Calculated properties

compound	space group	system	theory	remark	result
ZrTi2C3 (110)	I4/mmm, #139	d_slab = 4.4 Å	PBEsol	-	theoretical VBM–CBM gap 0.00 eV
MoSi2C3	P63mc, #186	neutral point defect C_Si (site 1 of 2), 48 atoms per supercell	v2-sregTM	-	density of states N(E) averaged over approximately E_F ± 0.4 eV 0.308 states/eV per atom
WAl	Fd-3m	-	EAM (force field)	-	V/N 17.3 Å³ per atom
TiIn3Al4N8	P3m1, #156	-	r2SCAN	-	density of states N(E) averaged over approximately E_F ± 0.4 eV 0.140 states/eV per atom; enthalpy of mixing ΔH_mix from the P3m1 end members TiAlN2 and InAlN2 16.93 meV per atom
La3Ir7Pd2	C2/m, #12	point defect Pt_Ir (6-fold site), 1/21 substitution	r2SCAN	-	substitution energy -0.75 eV
InAlO3	Cmc21	-	r2SCAN	doubtful: it includes the strain energy of another functional's geometry	formation enthalpy -2.50 eV/atom
β-Ni2P2O7 (110)	-	d_slab = 14.9 Å	vdW-DF-cx	not the ground state	magnetic moment 0.36 μ_B/atom
Ta4NbC5 (001)	I4/m, #87	d_slab = 8.9 Å	PBEsol	-	surface energy 1.80 J/m²
SrRh2Ga2	I4/mmm	(100) surface, 8.6 Å film	LDA	-	density of states N(E) averaged over approximately E_F ± 0.2 eV 0.455 states/eV per atom
Ni3In7	Im-3m, #229	point defect Pb_In (4-fold site), 1/28 substitution	optB88-vdW	doubtful: it includes the strain energy of another functional's geometry	substitution energy 0.35 eV
NbMo4Pt2Cu	P-4m2, #115	neutral point defect Nb_Pt, 32-atom supercell, referenced to the pure elements	rev-vdW-DF2	doubtful: it includes the strain energy of another functional's geometry	ΔE_f 1.07 eV
MgCd3S4	P3m1, #156	point defect Cu_Mg, 1/4 substitution	mBEEF	-	cell spin magnetic moment 1 μ_B; maximum atom-resolved spin moment 0.500 μ_B